amorphous In-Zn-O with In:Zn = 2:1, O atom (bonded to 4 In; 2.92 Å from the defect) at an O vacancy (charge 0; the missing O was bonded to 3 In; nearest metals In at 1.4 Å, In at 2.1 Å, In at 2.4 Å, In at 3.3 Å and In at 3.3 Å) / DFT-r2SCAN (remark: not checked against measurements; a learned potential made the glass; with the core hole its sign may differ) / initial-state O 1s core-level binding energy shift relative to the O average in the defect-free film: 0.27 eV / defect-induced initial-state shift in the O 1s binding energy of the same atom: 0.11 eV
clean NiSi(010) (Pnma setting, b the shortest axis), surface Ni atom (bonded to 4 Si, and to Cl and Mo of the adsorbate; 0.3 Å above the adsorbate-free surface's top heavy atom) beside intact adsorbed MoOCl4, adsorbate coverage of 0.89 per nm² / PBEsol ΔSCF on r²SCAN+rVV10 geometries (remark: its lab check passed, but had no case like this; the thin slab distorts; the surface is metastable, as it has a lower form; at best metastable, as a reacted form is lower) / Ni 2p3/2 binding energy shift relative to the substrate peak: -0.73 eV
a-Al2O3/a-In3GaZn2O8 stack, In atom (bonded to 5 O at 2.05 to 2.40 Å; 3.2 Å from the defect's centre; 5.5 Å into the amorphous In3GaZn2O8 from the interface) at an O vacancy (charge +2; 2.8 Å into the amorphous In3GaZn2O8 from the interface) in a stack / DFT-HSE06 (remark: one small model of the interface; includes a wider rearrangement of the stack; atoms move off their sites) / ground-state IAO charge of In: 1.18 e
iPrOH adsorbed on AlN(0001), with NH2 on three in four of the top Al atoms and NH3 on the rest, coverage 1.00 per nm², intact / r²SCAN+rVV10 (remark: the slab has an unscreened polarization field) / adsorption-induced deformation energy of the surface: 0.06 eV / adsorbate deformation energy: 0.02 eV / interaction energy between the distorted adsorbate and distorted surface: -0.60 eV / Ec^nl contribution to E_ads: -0.22 eV
Heusler Cu2ZrAl (Fm-3m) / r²SCAN + Boltzmann transport (remark: this method missed its lab check) / phonon-limited electrical resistivity at 295 K: 16.9 micro-ohm cm / phonon-limited electrical resistivity at 373 K: 21.6 micro-ohm cm / phonon-limited electrical resistivity at 673 K: 39.2 micro-ohm cm
monoclinic ZrO2 (P21/c), N migration by the vacancy mechanism, path: the lowest for long-range travel within one plane, on O's site, paired with a vacancy of O, charge +1 / DFT-HSE06 (remark: a rival form or path lies close; not checked against measurements) / pressure derivative of the migration barrier, dE_m/dP: -1.3 Å³ / rate of change of the diffusion barrier with equibiaxial tensile strain in the (001) plane: -51 meV/% / dE_m/dε (uniaxial stress ∥ [100], tensile ε > 0): -7 meV/%
the gas-phase ligand exchange Ti(N(CH3)2)4 + Si2H6 → TiH(N(CH3)2)3 + CH3N(CH3)SiH2SiH3 / transition-state theory with Eckart tunneling on ωB97M-V//ωB97X-D3(BJ) (remark: not checked against measurements) / decadic logarithm of the reaction rate constant in cm³ per molecule per second at 100 °C in the high-pressure limit: -22.5 / decadic logarithm of the reaction rate constant in cm³ per molecule per second at 200 °C in the high-pressure limit: -21.0 / decadic logarithm of the reaction rate constant in cm³ per molecule per second at 300 °C in the high-pressure limit: -20.0 / decadic logarithm of the reaction rate constant in cm³ per molecule per second at 400 °C in the high-pressure limit: -19.3
HZO (HfZrO4) (Pc, #7), lanthanum at the zirconium position (La_Zr), polar orthorhombic phase, Hf and Zr in alternate (001) planes, charge +2, spin 3/2, about C1 symmetry, nucleus: O with 2 Hf at 2.08 to 2.09 Å, 1 O at 2.29 Å and 1 La at 2.43 Å, 4.4 Å from the atom with the most spin / PBEsol on HSE06 geometries (remark: a lower, rearranged state exists; the ground state is unsure; the defect's images may have set the spin's place) / ¹⁷O isotropic hyperfine coupling constant: -11.0 MHz / oxygen-17 anisotropic hyperfine constant b, defined by A∥ = a + 2b: -17.4 MHz / ¹⁷O NQCC: -5.04 MHz / atomic spin population (Voronoi partitioning): 0.343 electrons
gas-phase reaction Sb(OtBu)3 → Sb(OtBu)2 + OtBu / a collision-limit estimate on ωB97M(2)//PBE0-D3(BJ) (remark: not checked against measurements) / log10 of the upper limit to the high-pressure-limit rate constant (s⁻¹) at 200 °C: -15.9 / log10 of the upper limit to the high-pressure-limit rate constant (s⁻¹) at 300 °C: -9.5 / log10 of the upper limit to the high-pressure-limit rate constant (s⁻¹) at 400 °C: -5.0
InGaZnO4 in the R3m structure with 11.1% Ce occupancy of the Ga positions (dopant density 1.4×10²¹ cm⁻³), crystalline, Ga and Zn in distinct layers, ordered neutral dopants, lattice constants fixed at pristine r2SCAN values, SOC neglected / HSE06 on r²SCAN geometries (remark: not checked against measurements) / computed mean energy of the majority-spin Ce f level in the gap (above the valence band edge): 2.89 eV / computed bottom of the majority-spin Ce f level in the gap (above the valence band edge): 2.86 eV / computed top of the majority-spin Ce f level in the gap (above the valence band edge): 2.92 eV / filling of the majority-spin Ce f level in the gap: 100 % / share on Ce of the majority-spin Ce f level in the gap: 91 %
ZnEt2 adsorbed on W(110), with half a layer of O in threefold hollows (2×1), adsorbed as the whole molecule, 0.88 per square nanometre / r²SCAN+rVV10 (remark: not checked against measurements; at best metastable, as a reacted form is lower in r2SCAN+rVV10) / binding energy to the surface (negative if bound): -1.33 eV
In-Ga-Zn oxide (amorphous, 2:1:3 metal atomic ratio), O atom (bonded to 1 In, 1 Ga and 1 Zn; 3.79 Å from the defect) at interstitial H (charge -1; as H on metal; nearest metals Ga at 1.7 Å, Zn at 2.0 Å, Zn at 2.4 Å, Zn at 2.8 Å and Zn at 3.2 Å) / HSE06 on r²SCAN geometries (remark: such values missed their lab check; a learned potential made the glass; usually not the lowest form at this charge; the sign means little, as η is near 1) / C_Q(¹⁷O): -3.69 MHz
pristine Ru(0001), full inhibitor layer of aniline (bound by aniline → C6H6N* + ½ H2), 1.57 nm² slab cell, inhibitor loading 1.9 molecules/nm² / r²SCAN+rVV10 / average N-Ru bond length to the surface: 2.14 angstrom / average C-Ru bond length to the surface: 2.28 angstrom / average Bader charge on each molecule's largest adsorbed fragment: -0.72 e / change in the cell's dipole moment from the uninhibited surface (positive if its positive end points outward): 1.18 e Å
amorphous TiO2 with 4.1 OH/nm², tricarbonyl(trimethylenemethane)ruthenium adsorbed on a full inhibitor layer of bis(dimethylamino)dimethylsilane (bound by SiMe2(NMe2)2 + H* → SiC4H12N* + C2H7N; 2.0 per nm²), 1.46 nm² periodic slab, gas held at 10 Pa / transition-state theory on r²SCAN+rVV10 (remark: not checked against measurements; one patch of a glass that a learned potential made; with estimated vibrations) / log10 θeq of the intact molecule at 250 °C, neglecting reactions: -8.5
Si3N4 in the amorphous state, one H2 molecule, lowest-energy site in one cell, centered 2.68 Å from the nearest atom of the pristine glass, shortest contact H–N 2.50 Å / r²SCAN on r²SCAN+rVV10 geometries (remark: not checked against measurements; a learned potential made the glass; for the intact gas, which may also react with the glass) / gas insertion energy E_ins (w.r.t. the free gas, negative for binding): 0.15 eV
low-cristobalite SiO2(101) with 4.9 single silanol groups per square nanometre, reaction O-Hf(NEtMe)3* + tBuOH → O-Hf(NEtMe)2(OtBu)* + HNEtMe (co-reactant's ligand exchange; following O-H* + Hf(NEtMe)4 → O-Hf(NEtMe)3* + HNEtMe; the grafted Hf is bonded to one O and one OH of the surface), surface supercell of 1.63 nm² / r²SCAN+rVV10 (remark: this method missed its lab check on barriers; a higher saddle may lie on the way; a lower path may exist) / activation energy from the adsorbed state: 0.70 eV / ΔE‡ measured from the infinitely separated reactants: -0.23 eV / ΔE‡_rev (adsorbed products): 1.16 eV / maximum uphill energy along the full pathway through desorption, from any state to any later one: 0.83 eV
rutile stannic oxide (P42/mnm, #136), aluminum–fluorine defect pair (Al_Sn–F_O), charge 0, atom: F with 2 Sn at 2.17 Å, 1 Al at 2.25 Å and 5 O at 2.62 to 2.80 Å, part of the defect / PBEsol ΔSCF on r²SCAN geometries (remark: such values missed their lab check, which had only other elements) / F 1s core-level shift with respect to F_O in the +1 charge state: -0.79 eV
In-Ga-Zn oxide (amorphous, 3:1:2 metal atomic ratio), O atom (bonded to 1 In and 3 Zn; 3.84 Å from the defect) at an O vacancy (charge +2; the missing O was bonded to 1 In, 1 Ga and 2 Zn; nearest metals Zn at 2.0 Å, Zn at 2.3 Å, In at 2.6 Å, Ga at 2.6 Å and In at 3.3 Å) / DFT-r2SCAN (remark: such values missed their lab check; a learned potential made the glass; the sign means little, as η is near 1) / C_Q(¹⁷O): 2.07 MHz / quadrupolar asymmetry parameter ηQ: 0.93
gaseous GeCl2I2, name: dichlorodiiodogermane / ωB97M-V//ωB97X-D3(BJ) / I 5p contribution to the orbital occupied by the extra electron at the optimized anion geometry: 52 % / Ge 4s contribution to the orbital occupied by the extra electron at the optimized anion geometry: 27 % / Cl 3p contribution to the orbital occupied by the extra electron at the optimized anion geometry: 11 % / Ge 4p contribution to the orbital occupied by the extra electron at the optimized anion geometry: 6 % / r_rms of the extra electron's orbital in the relaxed anion: 2.7 angstrom
HgPbSr (P63mc, #186), r²SCAN geometry / r²SCAN with spin–orbit coupling + Boltzmann transport with a constant mean free path (remark: the same calculation in r2SCAN missed its lab check) / 1/(e·abs(mean RH)) at 295 K: 0.104 ×10²² cm⁻³ / Hall mobility per nanometre of carrier mean free path (T = 295 K): 7.31 cm²/(V s)
O vacancy near the Al2O3/4H-SiC(0001) interface, 0.5 Å into the amorphous Al2O3 from interface 2, the C face, (000-1), of 4H-SiC against Al2O3, at a site bonded to 1 Al + 1 C, Fermi level at the VBM of 4H-SiC, against O2 molecules / DFT-r2SCAN (remark: one site in one model; includes a wider rearrangement of the stack; the carrier is trapped on other atoms nearby; not converged with the cell's size; not checked against measurements) / defect formation energy in charge state -1: 3.92 eV
melt-quenched amorphous InGaZnO4 (quench rate 270 K/ps), Ga atom (bonded to 4 O; 3.77 Å from the defect) at an O vacancy (charge 0; the missing O was bonded to 2 In and 1 Ga; nearest metals Ga at 1.7 Å, In at 2.0 Å, In at 2.5 Å, Zn at 2.9 Å and In at 3.0 Å) / HSE06 on r²SCAN geometries (remark: such values missed their lab check; a learned potential made the glass) / gallium-71 quadrupolar coupling C_Q: 15.4 MHz
three-layer WS2/MoS2/WS2 van der Waals heterostructure with the bottom-to-top stacking sequence AbA CaC AbA, atomic planes listed from the bottom, A/B/C for anions, layers strained to share one in-plane unit cell / optB86b-vdW (remark: not checked against measurements) / distance between neighboring atomic planes at the interface of layers 1 and 2 from the bottom: 3.055 angstrom / distance between neighboring atomic planes at the interface of layers 2 and 3 from the bottom: 3.055 angstrom
the reaction AlClI* → AlCl* + I* on Al-terminated θ-CuAl2(001) / rev-vdW-DF2 (remark: the saddle has no imaginary mode on a rigid slab) / Al-I bond length in the transition state (breaking bond): 4.01 angstrom / net Bader charge of the adsorbate at the transition state: -0.60 e / ΔE_ZPE‡ for the forward reaction: -0.01 eV